{"formula": "initially bare Al(110), after adsorbing 1.1 F per nm²", "case": "0.90 nm² cell", "xc": "r2SCAN+rVV10", "remark": "from a provisional projection", "mean ICOHP of the intact back bonds to Al before the modification (surface Al bonded to 1 F of the added atoms) [eV]": -2.21, "mean ICOHP of the intact back bonds to Al after the modification (surface Al bonded to 1 F of the added atoms) [eV]": -1.93}